{"compound": "hexagonal tungsten diselenide (WSe2)", "space_group": "P63mc", "method": "r²SCAN+D3(BJ)-ATM", "E − E_2H [meV per atom]": 4.38}